{"compound": "Hf2Zr3Ti", "space_group": "P-6m2", "system": "(0001) surface, slab: large", "method": "RPBE", "DFT-RPBE adsorption energy E_ads of H [eV]": -1.00, "DFT-RPBE OH adsorption energy [eV]": -2.35, "DFT-RPBE adsorption energy of atomic hydrogen minus that of OH [eV]": 1.35}